[PBEsol] AlMgNa2F7 in Imma, neutral missing Na atom (v(Na)) (4-fold site), 44-atom cell, chemical potentials of the pure elements: energy of formation = 6.42 eV
[optB88-vdW] AlZn2La3 in P4/mmm (remark: doubtful: it includes the strain energy of another functional's geometry): heat of formation = -0.37 eV per atom
[AM05] La3Te4 in I-43d: density of states within about 0.4 eV of the Fermi energy = 0.774 states/eV per atom
[HSE06] GaAgPtMg in F-43m: density of states within about 0.2 eV of the Fermi energy = 0.252 states/eV per atom, Fermi-surface average of vF = 13.08 10⁵ m/s
[PBEsol] V2Ir3Al in P4/mmm, Ge substituting for Al, 1 in 4: density of states within about 0.4 eV of the Fermi energy = 0.762 states/eV per atom
[r2SCAN] PtIr5W2 in Amm2: lattice parameter a = 4.417 Å, b-axis lattice constant = 5.533 Å, unit-cell edge length c = 9.539 Å
[HSEsol] Co5Mo(10-10) in P-62m, 15.1 Å slab: density of states within about 0.2 eV of the Fermi energy = 0.351 states/eV per atom, electron spin polarization in an energy window around EF = 22.13 %, maximum site-projected spin moment = 2.080 Bohr magnetons
[WC] Zn2SrCs2S4(110) in C2/m, 11.8 Å slab (remark: doubtful: it includes the strain energy of another functional's geometry): E_surf = 0.46 J/m2
[HSE06] TiSn2O6 in P42/mnm, N substituting for O (site 2 of 2), 1 in 24: calculated widest DOS gap near the Fermi level EF = 2.994 eV, calculated ε(lowest unoccupied) − ε(highest occupied) = 2.994 eV, M_tot per cell = 1 Bohr magnetons, maximum site-projected spin moment = 0.764 Bohr magnetons
[HSE06+D3(BJ)] SO3 (sulfuric anhydride) in P21/c, vanadium on the S site, substitution level 1/8: calculated widest DOS gap near the Fermi level EF = 2.370 eV, calculated ε(lowest unoccupied) − ε(highest occupied) = 2.297 eV, M_tot per cell = 1 Bohr magnetons, maximum site-projected spin moment = 0.729 Bohr magnetons
[r2SCAN] Cd3LiCsO4 in Cm (remark: without LO-TO splitting): highest phonon wavenumber at q = 0 (without LO–TO splitting) = 513 1/cm
[HSE06] Pt4RhV5(110) in P4/mmm, 7.6 Å slab (remark: doubtful: it includes the strain energy of another functional's geometry): E_surf = 2.90 J/m2
[PBEsol+DMFT] CoRu2Mo(11-20) in P-6m2, 4.0 Å slab: largest local d moment surviving at long times in the paramagnet = 1.255 Bohr magnetons, max. d-shell μ_inst = 1.803 Bohr magnetons, effective mass enhancement = 2.634
[LDA] CaHOF in Pmn21: calculated VBM–CBM gap = 4.80 eV
[vdW-DF-cx] Ta5S8, W substituting for Ta (site 1 of 3) in a sheet, 1 in 10 (remark: doubtful: it includes the strain energy of another functional's geometry): ΔE_sub = 1.33 eV
[r2SCAN] NiPt2Co2Fe11 in Pmm2, W on the Fe site (W(Fe)) (site 5 of 7), substitution level 1/22: ΔE_sub = 1.36 eV
[r2SCAN] Ni2Ti3Zr2(010) in C2/m, 9.7 Å slab: workfunction = 3.79 eV
[PBEsol] AgIrCa2C in P4/mmm, Pb on the Ag site (Pb(Ag)), substitution level 1/6: density of states within about 0.4 eV of the Fermi energy = 0.374 states/eV per atom
[optB88-vdW] fergusonite yttrium orthotantalate in C2/c, Mo on the Y site (Mo(Y)), substitution level 1/8: M_tot per cell = 3.002 Bohr magnetons, maximum site-projected spin moment = 2.477 Bohr magnetons
[rVV10] Sn2ZrS6 in P-31m (remark: doubtful: the gap is so narrow that the bands may be inverted): electron effective mass m* = 0.46 m_0
[LDA] NiPd3Se8 in C2/m, 2D sheet, N = 2 layers: density of states within about 0.2 eV of the Fermi energy = 0.436 states/eV per atom
[PBEsol] RuTiSi(010) in Pnma, 7.9 Å slab: E_surf = 2.74 J/m2
[PBEsol] OsCrKO6(11-20) in P312, 10.2 Å slab (remark: not the ground state): E_surf = 0.07 J/m2
[r2SCAN] Ni4PdPt2 in R3m: calculated VBM–CBM gap = 0.00 eV
[HSE06] Al4CuRuW2 in Pmm2, neutral Cu antisite on the W site (Cu(W)) (12-fold site), periodic cell with 32 atoms: density of states within about 0.4 eV of the Fermi energy = 0.362 states/eV per atom
[PBEsol] InAu4Ca5 in P4/mmm, Zn on the Au site (Zn(Au)) (site 2 of 2), substitution level 1/16 (remark: doubtful): density of states within about 0.4 eV of the Fermi energy = 0.555 states/eV per atom
[r2SCAN+SOC] NbRbCs2OF5 in I4mm, In on the Nb site (In(Nb)), substitution level 1/4 (remark: doubtful: a missing or small moment may come from starting with too little spin, or none): density of states within about 0.4 eV of the Fermi energy = 0.211 states/eV per atom
[HSE06] Sr5Se4Te(100) in I4/m, 9.9 Å slab: valence band maximum below the vacuum level = 4.93 eV
[PBEsol] Nb2Ni7 in C2/m, (001) surface, 5.9 Å film: workfunction = 5.13 eV
[r2SCAN+D3(BJ)-ATM] GeS2 (germanium(IV) sulfide) in I-42d, Ti on the Ge site (Ti(Ge)), substitution level 1/10: ΔE_sub = -2.34 eV
[HSE06] AgPd2Sb in Fm-3m (remark: doubtful: it includes the strain energy of another functional's geometry): heat of formation = -0.45 eV per atom
[PBEsol] Ag3Cs3P2 in R-3m (remark: doubtful): electron effective mass m* = 0.31 m_0